When perovskite SrTiO3 with 1 Ti replaced by C in a supercell of 4 formula units (P1 space group, no applied stress) is calculated with DD-PBE0 on r²SCAN+rVV10 geometries (remark: not checked against measurements), the calculated E_g is 4.23 eV.